Benchmark for PtTl2 (I4/mcm)

### Lattice constant a
| source | value | notes |
|---|---|---|
| measured | 6.822 Å | CuAl2 type |
| r2SCAN meta-GGA | 6.944 Å | calculated |
| DFT (PBE) | 7.043 Å | calculated |

### Band gap
| source | value | notes |
|---|---|---|
| measured | 0 eV | C16, a metal, no gap |
| r2SCAN meta-GGA | 0.00 eV | calculated |
| DFT (PBEsol) | 0.00 eV | calculated |
| DFT-LDA | 0.00 eV | calculated |
| r2SCAN+rVV10 | 0.00 eV | calculated |
| DFT (PBE) | 0.00 eV | calculated |

### Superconducting temperature
| source | value | notes |
|---|---|---|
| measured | 1.58 K | C16 |
| anisotropic Eliashberg theory in r2SCAN | 2.3 K | calculated |
| isotropic Eliashberg theory in r2SCAN | 2.2 K | calculated |
| anisotropic Eliashberg theory in PBEsol | 1.2 K | calculated |
| isotropic Eliashberg theory in PBEsol | 1.1 K | calculated |